Computed values

e + SiHFBr₂ → Br + SiHFBr+ + 2e (dissociative ionization, gas phase)
functional: CCSD(T)//ωB97X-D3(BJ)
remark: not checked against measurements
E_th (thermochemical, 0 K): 11.94 eV

N2 adsorbed on amorphous Al2O3 with 7.2 F per nm², coverage 0.90 per nm², intact
functional: HSE06-D3//r2SCAN+rVV10
remark: not checked against measurements; one small patch, and a learned potential made the glass; the surface is metastable, as it has a lower form
adsorption energy (negative if bound): -0.37 eV

Ta(NH₂)F₄(ads) → TaF₄(ads) + NH₂(ads) on ε-TaN(101̄1) (N termination)
functional: harmonic transition-state theory on rev-vdW-DF2
remark: this method missed its lab check on barriers; an earlier saddle may be higher
log10 of the forward rate constant in s⁻¹ at 200 °C: 7.9
log10 of the forward rate constant in s⁻¹ at 300 °C: 8.9
log10 of the forward rate constant in s⁻¹ at 400 °C: 9.6
log10 of the backward rate constant in site⁻¹ s⁻¹ at 300 °C and unit coverages: 2.6

O vacancy near the interface of an amorphous SiO₂ layer on a MoS₂ monolayer, interface 1, depth 2.7 Å into a-SiO₂, 2 silicon neighbors
functional: HSE06+D3(BJ)
remark: one site in one model; not converged with the cell's size; this method missed its lab check
effective correlation energy U_eff at charge state +1: -0.78 eV

hcp Ru(0001) / 4 atomic planes of Mo2N (fcc metal with ordered N in half of its octahedral holes)(001) / hcp Ru(0001) junction, bottom layer first, near-coincidence cell with 17, 6 and 17 surface unit cells, strain no more than 2.3%, twist angles between neighbouring crystals' close-packed directions θ_1 = 4°, θ_2 = 4°
functional: RPBE
remark: the same calculation in r2SCAN missed its lab check; an idealized interface
W_ad between the Mo₂N and the upper Ru: 2.78 J/m²

monoclinic gallia, Cr-on-Ga substitution, at the 4i position with 6 O nearest neighbours at 2.00 Å on average
functional: r2SCAN with HSE06 band edges
remark: such peaks were too low in GaN; this method missed its lab check on levels
emission peak energy for radiative electron capture in charge state +1: 1.68 eV

CdS in P63mc, inversion domain boundary of the type IDB* on (10-10), under 3% tensile strain along the plane's normal, counting the work against that constant stress
functional: r2SCAN
remark: not checked against measurements
planar fault energy: 79.8 mJ/m²

bare tungsten(110), 1,2-ethanedithiol adsorbed, supercell area of 1.13 nm²
functional: r2SCAN+rVV10
d(S_ads–W_surf), shortest: 2.42 Å
Bader net charge of the adsorbate: -0.51 e

Cu (copper) in Fm3̄m, (111) cleavage through a layer of substitutional In on Cu sites, 4.52 In atoms/nm² (1 per 4 primitive surface cells), charge-neutral supercell, cleaved between atomic layers 2.06 Å apart
functional: r2SCAN
unrelaxed W_sep at large separation: 2.498 J/m²

GaAs(110), with one OH on each top Ga and one H on each top As, Cl atom (in Cl3Hf; bonded to Hf; Cl-Hf 2.36 Å) of the adsorbed product of the step O-H* + HfCl4 → O-HfCl3* + HCl, coverage 0.74 per nm²
functional: r2SCAN ΔSCF on r2SCAN+rVV10 geometries
remark: not checked against measurements; the surface is metastable, as it has a lower form; the product may have lower forms
Cl 2p3/2 binding energy shift relative to Cl bonded to Hf in gas-phase HfCl₄: -3.03 eV
initial-state contribution to the Cl 2p3/2 core-level shift relative to Cl bonded to Hf in gas-phase HfCl₄: -1.93 eV
Cl 2p3/2 BE shift due to final-state effects, referenced to Cl bound to Hf in HfCl₄ vapor: -1.10 eV

gaseous WO2(OEt)2, name: diethoxodioxotungsten
functional: ωB97X-D3(BJ)
shortest center-to-ligand W-O distance: 1.708 Å
maximum centre-to-ligand W–O distance: 1.866 Å
smallest O–W–O valence angle: 107 deg
θ_max(O–W–O): 111 deg

amorphous SiO₂ surface with an OH density of 4.1 nm⁻², reaction O-H* + Ru(EtCp)2 → O-Ru(EtCp)* + EtCpH (Ru(EtCp)2 = bis(ethylcyclopentadienyl)ruthenium) at a full inhibitor layer of bis(dimethylamino)dimethylsilane (bound by SiMe2(NMe2)2 + H* → SiC4H12N* + C2H7N; 2.1 per nm²), less one molecule per cell,, in-plane cell area 1.45 nm², pressure of the gas 10 Pa
functional: transition-state theory on HSE06-D3(BJ)//r2SCAN+rVV10
remark: not checked against measurements; one patch of a glass that a learned potential made; the reference layer relaxed to a lower form; the slab has a lower form; with estimated vibrations
Arrhenius E_a of the reaction from the adsorbed state at 250 °C: 2.46 eV
lg(k/s⁻¹) for the reaction starting from the adsorbed state, 250 °C: -12.6
log10(k_−1/s⁻¹) for the reverse step at 250 °C: 7.0
Arrhenius activation energy for desorption of the gaseous product at 250 °C: 1.20 eV
log10(k_des/s⁻¹) of the gaseous product at 250 °C: 6.2
log10 of the reaction probability at 250 °C: -22.8

amorphous indium gallium zinc oxide with an atomic ratio of In:Ga:Zn = 2:1:2, Zn atom (bonded to 4 O; 2.05 Å from the defect) at an O vacancy (charge +2; the missing O was bonded to 2 In, 1 Ga and 1 Zn; nearest metals Zn at 2.0 Å, Ga at 2.4 Å, In at 2.4 Å, In at 2.4 Å and Zn at 3.2 Å)
functional: r2SCAN
remark: not checked against measurements; a learned potential made the glass; includes a lasting rearrangement of the glass; without the cell's charged background, about 0.2 eV higher per unit of positive charge; with the core hole its sign may differ
Zn 1s BE shift (initial state only) vs. mean Zn BE of the defect-free film: 0.81 eV
initial-state Zn 1s core-level binding energy shift relative to the same atom in the defect-free structure: 0.40 eV

gaseous FeMe2⁺, quartet, cation of: dimethyliron
functional: ωB97X-D3(BJ)
Fe Hirshfeld charge: 0.71 e
Hirshfeld charge on each CH3 ligand: 0.15 e
Hirshfeld spin population on the Fe atom: 3.12
sum of Hirshfeld atomic spin populations within each CH3 ligand: -0.06

amorphous In-Ga-Zn oxide (In:Ga:Zn = 1:1:2), O atom (bonded to 1 In, 1 Ga and 2 Zn; 3.37 Å from the defect) at interstitial H (charge -1; as a hydroxyl; nearest metals Zn at 2.6 Å, Zn at 2.6 Å, Ga at 2.6 Å, Ga at 2.6 Å and In at 2.9 Å)
functional: r2SCAN
remark: such values missed their lab check; a learned potential made the glass; metals trap two of the electrons, and in HSE06 such forms are almost never as stable as charge +1; includes a lasting rearrangement of the glass
nuclear quadrupole coupling constant C_Q of ¹⁷O: -4.70 MHz
η_Q: 0.67

gas-phase reaction W(NEt2)6 → WH(NEt2)5 + EtN=CHMe
functional: transition-state theory on r2SCAN-D4//PBE0-D3(BJ)
remark: not checked against measurements
log10 of the high-pressure-limit rate constant in s⁻¹ at 200 °C: -10.1
log10 of the high-pressure-limit rate constant in s⁻¹ at 300 °C: -6.0
log10 of the high-pressure-limit rate constant in s⁻¹ at 400 °C: -3.0

AlN (aluminium nitride) in P6₃mc, ordered alloy with P substituting for 1 of 8 N atoms, wurtzite, charge-neutral Al₈N₇P supercell, space group P3m1, (101̄0)[1̄21̄0] shear, other stress components relaxed
functional: r2SCAN
volumetric strain at a shear strain of 1.4%: 0.0 %
volumetric strain at a shear strain of 3.5%: 0.0 %
volumetric strain at a shear strain of 7%: -0.1 %
volumetric strain at a shear strain of 10.5%: -0.4 %
volumetric strain at a shear strain of 14%: -0.7 %
volumetric strain at a shear strain of 17.5%: -1.4 %

amorphous ternary oxide containing indium and gallium in a mole ratio of 3 to 1, O atom (bonded to 2 In and 1 Ga at 1.83 to 2.17 Å) (the higher in coupling of 2 such), quenched sample no. 2, free of defects
functional: r2SCAN
remark: such values missed their lab check; a learned potential made the glass
nuclear quadrupole coupling constant C_Q of ¹⁷O: 5.55 MHz
η_Q: 0.24

gas-phase reaction Hf(MeCp)2Me(OMe) + NH3 → Hf(MeCp)2Me(NH2) + MeOH
functional: r2SCAN-D4//PBE0-D3(BJ)
remark: not checked against measurements
ΔrH(298 K): 64.7 kJ mol⁻¹

amorphous Ga-Zn oxide (Ga:Zn = 5:1), O atom (neighbours Ga at 1.81 Å (which has 3 O), Ga at 1.86 Å (4 O), Zn at 2.03 Å (3 O); 2.88 Å from the defect) at an O vacancy (charge +1; the missing O was bonded to 3 Ga; nearest metals Ga at 1.6 Å, Ga at 1.7 Å, Ga at 2.6 Å, Ga at 3.3 Å and Ga at 3.4 Å)
functional: LAK on r2SCAN geometries
remark: not checked against measurements; a learned potential made the glass; the structure isn't a minimum in HSE06; this form is never the stable one in HSE06
isotropic hyperfine interaction constant of the ¹⁷O nucleus: -38.9 MHz
principal ¹⁷O hyperfine coupling constant of smallest magnitude: -18.5 MHz
intermediate-magnitude principal component of the oxygen-17 hyperfine interaction: -19.5 MHz
oxygen-17 principal hyperfine parameter A of largest magnitude: -78.9 MHz

an isolated pair of neutral He and Ne atoms, lowest electronic state found
functional: scalar-relativistic r2SCAN
energy of the HOMO with the atoms 0.05 Å apart: -4.65 eV
energy of the HOMO with the atoms 0.07 Å apart: -4.58 eV
energy of the HOMO with the atoms 0.1 Å apart: -4.49 eV
energy of the HOMO with the atoms 0.125 Å apart: -4.43 eV
energy of the HOMO with the atoms 0.15 Å apart: -4.37 eV
energy of the HOMO with the atoms 0.2 Å apart: -4.31 eV

bare cobalt(0001), reaction Ru(tmm)(CO)3 → C7H5O3Ru* + H* (by C-H scission; Ru(tmm)(CO)3 = tricarbonyl(trimethylenemethane)ruthenium) at a full inhibitor layer of ethanol (bound by EtOH → C2H5O* + ½ H2; 5.4 per nm²), less one molecule per cell,, in-plane cell area 1.47 nm², pressure of the gas 10 Pa
functional: transition-state theory on optB88-vdW//r2SCAN+rVV10
remark: not checked against measurements; assumes that the H is carried off; from a constrained structure, not a true saddle; the inhibitors move aside, over an unknown barrier; the reference layer relaxed to a lower form; the top may be a constrained point on the way into the layer; with estimated vibrations
log10 of the site-normalized net reaction rate in s⁻¹ at 150 °C, with competing channels neglected: -6.3
log10 of the site-normalized net reaction rate in s⁻¹ at 250 °C, with competing channels neglected: -5.5
log10 of the site-normalized net reaction rate in s⁻¹ at 350 °C, with competing channels neglected: -4.9

an intermediate of the gas-phase ligand exchange TaF5 + Al(N(CH3)2)3 → Ta(N(CH3)2)F4 + Al(N(CH3)2)2F, singlet, with both the old and the new bonds
functional: ωB97M-V//ωB97X-D3(BJ)
remark: not checked against measurements
ΔH_298 with respect to the isolated reactants: -192.7 kJ mol⁻¹

the gas-phase reaction Si(NHMe)4 → SiH(NHMe)3 + HN=CH2
functional: r2SCAN-D4//PBE0-D3(BJ)
remark: not checked against measurements
enthalpy of activation, ΔH‡, at T = 298 K for one step: 313.6 kJ mol⁻¹

polar orthorhombic (Pca21) Hf0.5Zr0.5O2, (011) film at -2% biaxial strain, one quasi-random Hf16Zr16O64 cell
functional: r2SCAN+rVV10
cell volume normalised by the number of cation sites: 32.79 Å³
mean polar displacement of the anions from their fluorite sites: 0.298 Å
in-plane film stress, averaged over the two in-plane directions (tensile > 0): -7.9 GPa

N dangling bond (backed by three Ga) near the interface of Al₂O₃ on GaN(0001), 1.1 Å into the GaN from interface 2, the N face, (000-1), of GaN against Al2O3, total charge 0, reaction: N-H + H′2 → N-H′ + HH′
functional: RPBE
remark: one path at one site in one model; not checked against measurements
E_TS − E_IS: 1.76 eV
back-reaction barrier, E_b,rev: 1.76 eV
reaction energy ΔE_r (E_FS − E_IS): 0.00 eV

gaseous AlCl2(OH2), name: aquadichloroaluminium
functional: ωB97M-V//ωB97X-D3(BJ)
Al(3s) character of the attached electron's orbital after anion fragmentation: 54 %
Cl(3p) character of the attached electron's orbital after anion fragmentation: 23 %
Al(3p) character of the attached electron's orbital after anion fragmentation: 18 %
excess-electron orbital weight outside the occupied shells of the isolated atoms (dissociated anion): 4 %
√⟨r²⟩ for the orbital holding the added electron in the fragmented anion: 2.0 Å

substitutional nitrogen impurity (N_O) in amorphous In-Ga-Zn-O of composition In:Ga:Zn = 5:1:3, E_F at CBM, vs. ½N₂ and ½O₂, original O-site coordination: 1 Ga (1.88 Å) + 3 In (2.16, 2.18, 2.23 Å)
functional: DD-PBE0
remark: a learned potential made the glass; not checked against measurements, and a related check on crystals missed; a single hole may be bound too weakly; one site in one model
formation energy at charge 0: 5.15 eV

Si dangling bond (backed by two N and one O) with added H near the interface of Si2N2O on Si(001), z = 3.5 Å into amorphous Si₂N₂O, with z = 0 at interface 1
functional: HSE06
remark: one site in one model; a lower structure may be missing; not checked against measurements
reaction energy ΔE for passivation with a reservoir of H₂ molecules (Fermi level in the middle of the silicon band gap, negative when exothermic): -1.81 eV

Zn-Ta co-doped wurtzite AlN with 25% Zn and 12.5% Ta on the cation sites, 0 GPa, Al₃₀Zn₁₂Ta₆N₄₈ quasirandom supercell, single configuration, one polar domain
functional: HSE06
remark: not checked against measurements
e33 piezoelectric coefficient: 1.68 C/m²
e31 piezoelectric coefficient: -0.45 C/m²
e15 piezoelectric coefficient: -0.24 C/m²
effective piezoelectric stress coefficient e31,f of a clamped film: -1.13 C/m²

Ti₅Si₃ (pentatitanium trisilicide) in P6₃/mcm, interstitial Cl
functional: r2SCAN
remark: not checked against measurements
ΔE_f relative to the most stable Cl site (Ti-rich limit set by E_f = 0 for a native defect): 0.00 eV
ΔE_f relative to the most stable Cl site (Si-rich limit set by E_f = 0 for a native defect): 0.00 eV
formation energy relative to the most stable Cl site, at the midpoint of the chemical potential range: 0.00 eV

β-Ga₂O₃ (C2/m) containing Sn_Ga defects at 9.5×10²⁰ cm⁻³ (2.5% of all Ga sites), ordered array of neutral impurities, 6 nearest-neighbor O, pure host's r2SCAN lattice, spin-orbit coupling neglected
functional: LAK on r2SCAN geometries
remark: not checked against measurements
VBM shift upon doping, with host-core alignment: -0.038 eV
spectral weight retained by the valence band edge: 97 %
projection of the VBM state onto Sn: 0.0 %
change in CBM energy due to doping, with the host atom cores as reference: -0.087 eV
CBM spectral weight: 99 %
Sn character at the bottom of the conduction band: 3.3 %